Computed values

Task: estimate the r2SCAN+U result for spodiosite-type CrCa₂O₄Cl.
Answer: band gap pressure coefficient 7.1 meV/GPa, theoretical band gap volume deformation potential -0.45 eV, theoretical dE_g^dir/d ln V -0.37 eV, normalized volume derivative of the magnetic moment, (V/M)(dM/dV) 0.10 and bulk modulus under hydrostatic loading 62.9 GPa

Q: What does DFT (r2SCAN) give for GdMn12 in Imm2?
A: The number of electrons in occupied 5d states per Gd atom is 2.5, the centre of gravity of the occupied Gd 5d states with respect to the Fermi energy is -2.23 eV, the number of electrons in occupied 4f states per Gd atom is 7.0, the centre of gravity of the occupied Gd 4f states with respect to the Fermi energy is -5.38 eV, the number of electrons in occupied 3d states per Mn atom is 5.6 and the centre of gravity of the occupied Mn 3d states with respect to the Fermi energy is -3.38 eV.

Q: What does r2SCAN+rVV10 give for MnNb2Se6 in C2/m?
A: The NN Mn–Se separation is 2.41 angstrom and the NN Nb–Se separation is 2.62 angstrom.

Task: estimate the hybrid DFT (HSE06) result for Sr(OH)2·H2O in Pmc21.
Answer: theoretical band gap 6.33 eV

Task: estimate the DFT (r2SCAN) result for the palladium tin germanide Pd₃Sn₂Ge in #11.
Answer: number of electrons in occupied 4d states per Pd atom 9.3, centre of gravity of the occupied Pd 4d states with respect to the Fermi energy -3.59 eV, number of electrons in occupied 5s states per Sn atom 1.5, centre of gravity of the occupied Sn 5s states with respect to the Fermi energy -7.43 eV, number of electrons in occupied 5p states per Sn atom 2.5 and centre of gravity of the occupied Sn 5p states with respect to the Fermi energy -3.48 eV

Task: estimate the r2SCAN+rVV10 shifted to the HSE06 gap result for C₃H₉AsN₆O₄ in #2.
Answer: E_onset (direct absorption, α = 1/μm) 5.91 eV, theoretical E_onset − Eg 0.26 eV, E_onset (direct absorption, α = 10/μm) 5.96 eV, optical absorption coefficient for vertical transitions at a wavelength of 589 nm 0.00 per μm and ideal solar cell efficiency for a 0.5 μm thick absorber with direct absorption only 0.0 %

Q: What does DFT (r2SCAN) give for KGdMo2O8 in P-1?
A: The formation energy from the elements is -2.62 eV atom⁻¹.

Task: estimate the hybrid DFT (HSE06) result for the copper zinc palladium oxide CuZnPdO₄ in #74.
Answer: maximum magnitude of the atomic-sphere moment μ(Cu) 0.75 μ_B and maximum magnitude of the atomic-sphere moment μ(O) 0.12 μ_B

Task: estimate the DFT (r2SCAN) result for La6Sn2CN in Fm-3m.
Answer: Re εr at 633 nm wavelength 6.8 and imaginary part of the dielectric function at 633 nm 13

Task: estimate the DFT (r2SCAN) result for intermetallic La₄RuIr in #15.
Answer: Drude plasma frequency 2.98 eV, root-mean-square Fermi velocity 3.60 ×10⁵ m/s, ρλ 21.1 ×10⁻¹⁶ Ω m², minimum plasma energy ħω_p 1.89 eV, maximum plasma energy ħω_p 3.63 eV and ρλ product along the best axis 14.9 ×10⁻¹⁶ Ω m²

Q: What does r2SCAN+U give for NiMnTeO6 in P42nm?
A: The abs(CQ) for Mn is 7.11 MHz, the maximum manganese nuclear quadrupole resonance (NQR) frequency is 2.13 MHz, the Vzz(Te) is -2.16 ×10²¹ V/m² and the asymmetry parameter of the electric field gradient at Te is 0.75.

Q: What does hybrid DFT (HSE06) give for SrBiF6 in R-3m?
A: The maximum magnitude of the atomic-sphere moment μ(Bi) is 0.15 μ_B and the maximum magnitude of the atomic-sphere moment μ(F) is 0.12 μ_B.

Q: What does r2SCAN+rVV10 give for La4Ni3Sb8 in I-42m?
A: The NN Ni–Sb separation is 2.50 angstrom, the nearest-neighbour spacing d(Sb–Sb) is 3.11 angstrom and the NN La–Ni separation is 3.24 angstrom.

Q: What does DFT (r2SCAN) give for intermetallic MgIrCuSn in #216?
A: The ħω_p (intraband, unscreened) is 6.80 eV, the energy of the lowest plasmon mode is 17.41 eV, the solar absorptivity of the opaque material is 36 %, the T_lum (film thickness 10 nm) is 39 % and the average interband contribution to Im(ε) in the 800–2500 nm range is 19.

Task: estimate the DFT (r2SCAN) result for TiMo2GaC2 in P63/mmc.
Answer: reflectance at 450 nm 50 %, reflectance at 550 nm 47 %, reflectance at 633 nm 50 % and reflectance at 650 nm 49 %

Task: estimate the DFT (r2SCAN) result for Hf3Ru4Ge in Pmmm.
Answer: maximum ρλ over the transport axes 114 ×10⁻¹⁶ Ω m²

Task: estimate the r2SCAN+rVV10 result for C₁₉H₁₄F₃N₃ in #2.
Answer: mean atomic volume 9.3 Å^3/atom

Q: What does r2SCAN+rVV10 give for the sodium actinium sulfide NaAcS₂ in #141?
A: The m* of holes parallel to the (001) plane is 1.1 mₑ and the c-axis hole effective mass is 5.9 mₑ.

Q: What does r2SCAN shifted to the HSE06 gap give for NaLa(SO4)2·H2O in P3121?
A: The n(0) is 1.57, the optical permittivity ε_opt is 2.47, the index of refraction at 589 nm is 1.58, the long-wavelength refractive-index anisotropy is 0.026, the birefringence at a wavelength of 589 nm is 0.027 and the Abbe number is 84.
Experiment gives it a refractive index of 1.586 (single crystal, at 589 nm, along c).

Q: What does DFT (r2SCAN) give for CsPtS₂O₈ in #2?
A: The theoretical Eg (direct) is 0.65 eV and the theoretical electronic band gap Eg with SOC included is 0.36 eV.

Q: What does hybrid DFT (HSE06) give for Tl₂CsBrF₂ in #11?
A: The theoretical Eg (direct) is 4.26 eV, the theoretical electronic band gap Eg with SOC included is 3.89 eV and the theoretical direct band gap with SOC is 4.09 eV.

Task: estimate the DFT (r2SCAN) result for intermetallic V₃Rh₂Ir₃ in #71.
Answer: Re εr at 633 nm wavelength 0.47 and imaginary part of the dielectric function at 633 nm 49

Task: estimate the DFT (r2SCAN) result for intermetallic Ca₈Au₂Sn in #12.
Answer: absorptive part of the interband relative permittivity at 3 eV 5.2 and absorptive part of the interband relative permittivity at 5 eV 3.6

Task: estimate the r2SCAN+rVV10 result for TlAgHgS2 in C2/m.
Answer: centroid of the occupied Hg 5d PDOS (E_VBM = 0) -7.13 eV, number of electrons in occupied 3p states per S atom 4.9 and centroid of the occupied S 3p PDOS (E_VBM = 0) -2.93 eV

Q: What does DFT (r2SCAN) give for intermetallic La₁₂In₃Al in #123?
A: The mean La Bader volume is 29.8 Å^3, the mean In Bader volume is 40.7 Å^3 and the mean Al Bader volume is 37.0 Å^3.

Task: estimate the r2SCAN+U result for the magnesium manganese chromium oxide MgMn₃CrO₈ in #8.
Answer: conduction-band effective mass 2.60 mₑ

Q: What does DFT (r2SCAN) give for intermetallic YNiAl₆ in #123?
A: The formation energy from the elements is -0.41 eV atom⁻¹.

Q: What does DFT (r2SCAN) give for the silver bismuth sulfide Ag₅BiS₅ in #12?
A: The DOS at the Fermi level (SOC included) is 0.37 per eV per atom.

Task: estimate the DFT (r2SCAN) result for the cesium aluminum oxide Cs₃AlO₃ in #14.
Answer: effective mass of electrons along the crystallographic b axis 0.46 mₑ, electron mass 6° off the [101] direction 0.50 mₑ and effective mass of electrons in the [101̄] direction 0.57 mₑ

Q: What does r2SCAN with spin–orbit coupling give for V7Ru5 in Cmmm?
A: The MAE per unit volume is 0.049 MJ/m³, the magnetic anisotropy energy (MAE) is 0.0070 meV per magnetic atom and the spin-only saturation magnetization μ₀M_s is 0.15 T.

Q: What does DFT (r2SCAN) give for Ag2(NO3)Cl in Pnma?
A: The NN N–O separation is 1.25 angstrom, the NN Ag–Cl separation is 2.60 angstrom and the NN Ag–O separation is 2.61 angstrom.

Task: estimate the r2SCAN+rVV10 result for RuC3O3Br2 in C2/m.
Answer: Bader partial charge averaged over Ru sites 1.02 e, Bader partial charge averaged over C sites 1.11 e, Bader partial charge averaged over O sites -1.16 e and Bader partial charge averaged over Br sites -0.44 e